{"formula": "CdTlAsBr6", "sg": "P312", "case": "neutral antisite Tl on the Br sublattice, 27-atom supercell", "xc": "GGA-PBEsol", "calculated widest gap in the density of states around E_F [eV]": 1.058, "calculated energy separation between the highest filled and lowest empty states [eV]": 1.052}
{"formula": "NbS2", "sg": "Cmcm", "xc": "PBEsol+DMFT", "largest long-lived d-shell local moment in the paramagnetic state [Bohr magnetons]": 0.243, "largest equal-time local magnetic moment of any d shell [Bohr magnetons]": 1.690, "quasiparticle mass enhancement": 1.169}
{"formula": "Pd15CuIn4", "sg": "P4/mmm", "case": "neutral Pd vacancy (site 6 of 6), 40-atom cell", "xc": "r²SCAN", "electronic density of states near the Fermi level (within about 0.4 eV) [states/eV per atom]": 0.719}
{"formula": "CuSc4Mg3", "sg": "P4/mmm", "xc": "MACE-MPA-0 (machine-learned potential)", "Hill-averaged shear modulus G_H [GPa]": 23.94, "E_VRH [GPa]": 62.25, "elastic stiffness coefficient c11 [GPa]": 93.65, "elastic stiffness coefficient c12 [GPa]": 24.48, "elastic stiffness coefficient c13 [GPa]": 47.93, "elastic stiffness coefficient c33 [GPa]": 51.59}